Task: estimate the PBEsol+D3 result for Au2Al2Se3S (space group P1) (remark: doubtful: it includes the strain energy of another functional's geometry).
Answer: energy of mixing from AuAlS2 and AuAlSe2 in the C2/c structure 6.387 meV/atom